Computed values

AlLu₃O₆ in R-3, (11-20) facet | r²SCAN | surface energy: 1.65 J/m²